DFT results

Compound  Space group  Functional  B/G ratio  Longitudinal acoustic velocity [km/s]  Transverse wave speed c$_T$ [km/s]  Mean acoustic wave velocity [km/s]  Debye temperature [K]  Minimum phonon thermal conductivity [W/(m K)]
monoclinic LuYO$_2$(O$_2$)  Cm  r2SCAN  2.41  5.94  3.07  3.44  441  1.2